When a Ta-for-Nb substitution (Ta_Nb) in hexagonal TiNbGaC in P-6m2, no. 187 (on 1 of 8 sublattice sites) is calculated with DFT-r2SCAN, the energy of substitution is -0.01 eV. We ran MACE-MPA-0 (machine-learned potential) on Y substituting for Ca (site 2 of 2) in CaPd3Si2 in Imm2 (1 in 6) and found that its energy of substitution is -0.21 eV. When a Ta-for-Zr substitution (Ta_Zr) in tetragonal Zr₂PdAl in P4/mmm, no. 123 (on 1 of 16 sublattice sites) is calculated with optB88-vdW (remark: doubtful: it includes the strain energy of another functional's geometry), the energy of substitution is 0.68 eV. When a Li-for-Mg substitution (Li_Mg) in tetragonal SrMg₄Y₃ in P4/mmm, no. 123 (on 1 of 16 sublattice sites) is calculated with r2SCAN+SOC (remark: doubtful: it includes the strain energy of another functional's geometry), the energy of substitution is 0.44 eV.